Computed values

r2SCAN run on Si dangling bond bonded to two O atoms and one Si atom near the interface between SiO2 and Si(111), 1.4 Å into the amorphous SiO2 from interface 1, total charge 0, reaction: Si• + H2O → Si-OH + H (remark: one path at one site in one model; the bonds that change differ from those named; the released atom ends up bonded, not free; an end point may not be fully relaxed; only one step of a longer route, starting from an intermediate; the reactants have a lower arrangement; only H's modes are counted; not checked against measurements) finished: zero-point correction to the forward barrier (with hydrogen) = -0.211 eV, zero-point correction to the forward barrier (with deuterium) = -0.149 eV, zero-point correction to the reverse barrier (with hydrogen) = -0.114 eV, zero-point correction to the reverse barrier (with deuterium) = -0.081 eV, zero-point correction to the reaction energy (with hydrogen) = -0.097 eV, zero-point correction to the reaction energy (with deuterium) = -0.069 eV
r2SCAN run on Al in place of Ru at the Σ = 7 (321) symmetric tilt grain boundary (tilt axis [-111]) in CsCl-type RuAl, substituting on the most open Ru site, one antisite atom per 1.00 nm² (remark: not checked against measurements) finished: segregation energy from a substitutional site in bulk RuAl (negative if bound) = 0.10 eV
G0W0@ωB97X-D3(BJ)//ωB97X-D3(BJ) run on gaseous SiF4(thf), name: tetrafluoro(tetrahydrofuran)silicon finished: binding energy of occupied level 13 (counted from the highest, with levels of like energy grouped) = 17.1 eV, binding energy of occupied level 14 (counted from the highest, with levels of like energy grouped) = 17.9 eV, binding energy of occupied level 15 (counted from the highest, with levels of like energy grouped) = 18.2 eV, binding energy of occupied level 16 (counted from the highest, with levels of like energy grouped) = 18.5 eV
r2SCAN run on TaN (P-62m), interstitial C, another low site, C takes a site of N and pushes that atom out, C next to 5 Ta, host N displaced off the lattice sites, 0.02 Å from the nearest ideal N site, displaced host atom 3.7 Å away (remark: rough, from a coarse k-mesh) finished: relaxation volume = 7.6 Å³
r2SCAN run on amorphous 3:2:1 indium-gallium-zinc oxide, In atom (with a share of the trapped electrons; neighbours O at 2.11, 2.17, 2.20 and 2.31 Å; nearest metal Ga at 2.64 Å; 1.86 Å from the defect) at an O vacancy with one H 2.9 Å away (charge -1; as H on metal; the missing O was bonded to 1 In, 1 Ga and 2 Zn; the metals nearest to the vacant site are Ga at 1.7 Å, In at 1.9 Å, Zn at 2.2 Å, Zn at 2.3 Å and In at 3.6 Å) (remark: not checked against measurements; a learned potential made the glass; it may ionize in a larger cell; metals trap two of the electrons, and in HSE06 such forms are almost never as stable as charge +1; without the cell's charged background, about 0.2 eV higher per unit of positive charge; with the core hole its sign may differ) finished: initial-state In 1s binding-energy shift (relative to its element's mean in the defect-free film) = 0.50 eV, initial-state In 1s binding-energy shift (relative to the same atom without the defect) = 0.22 eV
LAK on r2SCAN geometries run on amorphous Ga-Zn oxide (Ga:Zn = 1:2), O atom (bonded to 1 Ga and 2 Zn; to 2 Ga and 2 Zn without the defect; 3.68 Å from the defect) at an O vacancy (charge +2; the missing O was bonded to 1 Ga and 2 Zn; nearest metals Zn at 1.8 Å, Ga at 1.9 Å, Zn at 2.2 Å, Ga at 3.1 Å and Zn at 3.4 Å) (remark: such values missed their lab check; a learned potential made the glass; includes a lasting rearrangement of the glass) finished: quadrupole coupling C_Q of ¹⁷O = -4.73 MHz
r2SCAN+rVV10 on rescaled r2SCAN geometries run on Ni2Si (Pnma), interstitial S, most stable site, S taken from S2 gas (remark: not checked against measurements; the small cell strains the interstitial, raising its energy) finished: solution energy (without zero-point energy) = 3.73 eV, solution energy (with zero-point energy from r2SCAN) = 3.77 eV
HSE06 run on Al2O3/Si(001) interface with a nearby oxygen vacancy, interface 2: lower (001) Si face in contact with Al2O3, site 1.0 Å inside a-Al2O3, coordinated by 2 Al + 1 Si (remark: one site in one model; one charge is only metastable; a nearby site is lower; a lower state of another sort isn't counted; this method missed its lab check; includes rebonding) finished: mass-weighted displacement ΔQ between the charge states (+1/0) = 14.4 amu^½ Å
ωB97M-V/SMD//B3LYP-D4 run on aqueous cleavage of the Si-O bond of Si(OH)3-OC(O)CH3 (a cluster model of deposited SiO2) by F⁻, 3 extra explicit H2O, [etchant] = 1 M, associative pathway (remark: this method missed its lab check) finished: Gibbs energy of the reactant complex relative to the separated reactants (25 °C) = 7.6 kJ/mol, Gibbs energy of the first transition state relative to the separated reactants (Si-F forms, 25 °C) = 26.3 kJ/mol, Gibbs energy of the intermediate relative to the separated reactants (adduct, 25 °C) = -8.2 kJ/mol, Gibbs energy of the second transition state relative to the separated reactants (Si-O breaks, 25 °C) = -3.4 kJ/mol, Gibbs energy of the product complex relative to the separated reactants (25 °C) = -20.9 kJ/mol
LAK on r2SCAN geometries run on non-crystalline In-Zn oxide of metal composition In:Zn = 2:1, Zn atom (neighbours O at 1.95, 2.04, 2.05, 2.11 and 2.45 Å; H at 1.97 Å; nearest metal Zn at 2.72 Å; 1.97 Å from the defect) at interstitial H (charge -1; as H on metal; nearest metals Zn at 2.0 Å, In at 2.0 Å, Zn at 2.0 Å, Zn at 2.3 Å and Zn at 3.1 Å) (remark: such values missed their lab check; a learned potential made the glass; it may ionize in a larger cell; usually not the lowest form at this charge) finished: quadrupole coupling C_Q of ⁶⁷Zn = -20.6 MHz, field-gradient asymmetry η = 0.61
r2SCAN run on amorphous In-Ga-Zn oxide (In:Ga:Zn = 5:1:6), O atom (bonded to 1 In and 2 Zn; 3.55 Å from the defect) at an O vacancy (charge 0; the missing O was bonded to 2 In and 2 Zn; nearest metals In at 1.8 Å, In at 1.9 Å, Zn at 2.0 Å, Zn at 2.6 Å and Ga at 3.7 Å) (remark: not checked against measurements; a learned potential made the glass; with the core hole its sign may differ) finished: initial-state O 1s binding-energy shift (relative to its element's mean in the defect-free film) = -0.53 eV, initial-state O 1s binding-energy shift (relative to the same atom without the defect) = -0.10 eV
DD-PBE0 on HSE06 geometries run on tetragonal SrTiO3 (I4/mcm), Ru on Ti's site, charge -1, spin 1/2, about C4h symmetry, nucleus: Ru with 6 O at 1.99 to 2.03 Å, part of the defect and with the most spin (remark: some of the distortion may be the host's own) finished: net spin on the atom (in its Voronoi cell) = 0.777 electrons
r2SCAN+rVV10 on rescaled r2SCAN geometries run on Pt (Fm-3m), interstitial P, most stable site, P next to 6 Pt, P taken from P2 gas (remark: not checked against measurements; run without spin, though r2SCAN would give the crystal moments) finished: solution energy (without zero-point energy) = -0.50 eV, solution energy (with zero-point energy from r2SCAN) = -0.44 eV
HSE06 on r2SCAN+rVV10 geometries run on La,Nb-codoped polar orthorhombic ZrO2 (Pca2₁) with 6.25% La and 6.25% Nb on the cation sites, (001) epitaxial film, -2% biaxial strain, alloy modeled by one Zr28La2Nb2O64 SQS, polarization reversal of 32 formula units along the lowest path found without constraints finished: calculated band gap (at the transition state) = 4.67 eV
PBEsol run on a single Ir adatom on Ir(111) with a quarter monolayer of C (remark: the same calculation in r2SCAN+rVV10 missed its lab check on metal adatoms; the added element's arrangement is assumed) finished: adsorption energy from the free atom (negative if bound) = -8.522 eV
r2SCAN+rVV10 run on SnF4 (001), reaction Sn(dmae)2* + F* + Hdmae(g) → Sn(dmae)3* + HF(g) (dmae = 2-dimethylaminoethoxide) at a top Sn atom (originally bonded to 6 F), in-plane supercell area: 1.65 nm2 (remark: not checked against measurements; a state may be metastable; crowded by its periodic images) finished: reaction energy of the ligand's uptake = -0.40 eV
rev-vdW-DF2 run on Pd in place of one Si atom 1.5 Å below the Si-terminated CoSi2(111) surface, Pd relaxes off the site finished: height of Pd above the clean surface's top atoms = 0.64 Å, displacement of Pd from the lattice site = 2.10 Å, distance from Pd to the nearest Si = 2.36 Å, distance from Pd to the nearest Co = 2.59 Å, Bader charge of Pd = -0.54 e, largest displacement of a host atom = 0.18 Å
r2SCAN ΔSCF on r2SCAN+rVV10 geometries run on anatase TiO2(001) hydroxylated to 4.7 terminal OH groups/nm², Si atom (in C7H18NSi, which has no bond to the surface; bonded to N and 3 C) of reacted trimethyl(pyrrolidino)silane (turned into C7H18NSi (with H from the slab, with no bond to the surface)), adsorbed at an areal density of 0.78/nm² (remark: its lab check passed, but had no case like this; the real surface's full reconstruction is left out; other products may be lower) finished: core-level Si 2p3/2 binding energy (from the vacuum level of the adsorbate-free surface, calibrated to one measured line) = 107.30 eV
PBEsol on rescaled r2SCAN geometries run on rhombohedral Al2O3 (R-3c), (10-11) cleavage, corundum-type structure, with a stepped cut in a cell of 5.13 × 8.46 Å at 95° (remark: not checked against measurements) finished: relaxed work of separation (both faces together, for the lowest structure found in r2SCAN) = 4.50 J/m²
PBE0-D3(BJ)//ωB97X-D3(BJ) (ωB97X-V for some structures) run on intermediate of the gas-phase ligand exchange Mo(N(CH3)2)4 + AlH3 → MoH(N(CH3)2)3 + AlH2(N(CH3)2), in the singlet state, with the new bonds and those yet to be cleaved (remark: not checked against measurements) finished: enthalpy at 298 K relative to the separated reactants = -166.4 kJ/mol
r2SCAN run on Sn substituted at the Ta position in non-crystalline Ir45Ta55, mean value over the sites sampled (remark: a learned potential made the glass) finished: Bader charge of Sn = -0.01 e, Bader volume of Sn = 17.1 Å³, magnetic moment of Sn = 0 μB, distance from Sn to its nearest atom = 2.67 Å
RPBE//r2SCAN+rVV10 run on fluorinated (-111) facet of m-ZrO2 carrying 18.0 F per square nanometre, ligand transfer F* + AlCl(CH3)2 → CH3* + AlFCl(CH3), which hands CH3 to a top Zr atom (originally bonded to 5 F and 3 O; already with 2 CH3 in place of as many F), in-plane supercell area: 1.33 nm2 (remark: not checked against measurements; a surface atom is also pulled from its site; the starting surface has a lower form; the surface is metastable, as it has a lower form) finished: reaction energy (from the separated reactants to the separated products) = 0.00 eV, reaction energy (from the separated reactants to the adsorbed products, before desorption) = -0.64 eV, desorption energy of the gaseous product = 0.64 eV
r2SCAN + T-matrix and Boltzmann transport run on wurtzite AlN, Co(i) center, q = +1, S = 2/2, without phonon–carrier scattering, n_def = 1×10²⁰ cm⁻³ (remark: this method missed its lab check on dopants that give free carriers; the defect's scattering is probably a little low; leaves out scattering by the defect's spin or reorientation) finished: mean phonon-defect scattering rate from the force-constant change alone (2 THz) = 0.067 ns⁻¹, mean phonon-defect scattering rate from the force-constant change alone (3 THz) = 0.41 ns⁻¹, mean phonon-defect scattering rate from the force-constant change alone (4 THz) = 1.5 ns⁻¹, mean phonon-defect scattering rate from the force-constant change alone (6 THz) = 17 ns⁻¹, mean phonon-defect scattering rate from the force-constant change alone (8 THz) = 86 ns⁻¹, mean phonon-defect scattering rate from the force-constant change alone (12 THz) = 110 ns⁻¹
LAK ΔSCF on r2SCAN geometries run on amorphous In-Zn oxide (In:Zn = 1:2), Zn atom (neighbours O at 1.87, 1.88 and 1.93 Å; nearest metal Zn at 2.88 Å; 2.32 Å from the defect) at an O vacancy (charge +2; the missing O was bonded to 4 Zn; nearest metals Zn at 2.0 Å, Zn at 2.1 Å, Zn at 2.3 Å, Zn at 2.5 Å and Zn at 3.5 Å) (remark: not checked against measurements; a learned potential made the glass; includes a lasting rearrangement of the glass; without the cell's charged background, about 0.2 eV higher per unit of positive charge) finished: core-level Zn 2p binding-energy shift (relative to its element's mean in the defect-free film) = 0.87 eV
r2SCAN run on Pt at the [-111] Σ13 (431) symmetric tilt grain boundary in bcc Mo, Mo substitutional site, 2.3 Å off the boundary plane, 1 solute/1.01 nm² (remark: this method missed its lab check) finished: segregation energy from a substitutional site in bulk Mo (negative if bound) = -0.64 eV
HSE06 run on bixbyite In2O3 (Ia-3), nearest-neighbor Zn(In)–H(i) pair, on In bonded to 6 O at 2.19 Å on average, magnetization 1 μB per cell at charge +1 and 0 μB per cell at charge 0, not the lowest-energy form at charge +1 (remark: from an extrapolated curve; such barriers missed their lab check, and real ones can be far lower) finished: Marcus capture barrier (electron capture at charge +1) = 1.41 eV
r2SCAN run on amorphous In-Ga oxide (In:Ga = 2:1), O atom (bonded to 3 In and 1 Ga; 3.59 Å from the defect) at interstitial H (charge +1; as a hydroxyl; nearest metals In at 2.3 Å, Ga at 2.4 Å, Ga at 2.7 Å, In at 3.0 Å and In at 3.2 Å) (remark: such values missed their lab check; a learned potential made the glass) finished: quadrupole coupling C_Q of ¹⁷O = -2.22 MHz, field-gradient asymmetry η = 0.50
binary-encounter-Bethe (BEB) theory on G0W0 levels//ωB97X-D3(BJ) run on gaseous CrO(OH), name: hydroxooxochromium (remark: not checked against measurements) finished: electron-impact ionization rate coefficient (Maxwellian electrons, kT = 2 eV) = 1.7e-16 m³/s, electron-impact ionization rate coefficient (Maxwellian electrons, kT = 3 eV) = 1.4e-15 m³/s, electron-impact ionization rate coefficient (Maxwellian electrons, kT = 5 eV) = 9.1e-15 m³/s, electron-impact ionization rate coefficient (Maxwellian electrons, kT = 10 eV) = 4.7e-14 m³/s
r2SCAN molecular dynamics run on α-quartz SiO2(10-10) with 7.6 vicinal silanols per nm², recoil ejection of Si(OH) from the surface, Si(OH) launched as a whole with 26.13 eV along the outward normal, its Si having 3 bonds to surface O and lying 1.35 Å below the outermost atom, 1.31 nm² surface cell, T = 0 K, single trajectory finished: gain in potential energy (at 5.13 fs) = 2.80 eV, gain in potential energy (at 10.42 fs) = 7.11 eV, gain in potential energy (at 17.06 fs) = 10.99 eV, gain in potential energy (at 23.34 fs) = 13.10 eV, gain in potential energy (at 32.02 fs) = 15.22 eV, gain in potential energy (at 42.38 fs) = 16.82 eV
PBE0-D3(BJ)//ωB97X-D3(BJ) run on the gas-phase oxidative addition Rh(Me-amd)(CO)2 + N2H4 → Rh(Me-amd)(NH2)2(CO)2, Me-amd: N,N'-dimethylacetamidinate (remark: the same calculation in ωB97M-V missed its lab check on transition metals' reaction enthalpies) finished: reaction enthalpy at 298 K = 22.1 kJ/mol
HSE06 run on rutile SnO2 (P4_2/mnm), nearest-neighbor Ga(Sn)–Sb(Sn) pair, charge +1, spin 1/2, about Cs symmetry, nucleus: Sb with 6 O at 1.97 to 2.01 Å, part of the defect, 4.88 Å from the atom with the most spin finished: quadrupole coupling eQVzz/h of ¹²¹Sb = 74.1 MHz, field-gradient asymmetry η = 0.47, net spin on the atom (in its Voronoi cell) = 0.000 electrons
RPBE//r2SCAN+rVV10 run on hydroxylated monoclinic HfO2(-111) with 2.3 terminal and 2.3 bridging OH/nm², reaction O-H* + O-Hf(OtBu)3* → (O)2Hf(OtBu)2* + tBuOH (later ligand exchange; following O-H* + Hf(OtBu)4 → O-Hf(OtBu)3* + tBuOH; the grafted Hf is bonded to two O of the surface), 1.31 nm² simulation cell (remark: r2SCAN+rVV10 missed its lab check on barriers; a higher saddle may lie on the way; a lower path may exist; may be largely strain; other bonds change too; the saddle may be that of another motion) finished: overall barrier (largest rise from any state to a later one, desorption included) = 1.21 eV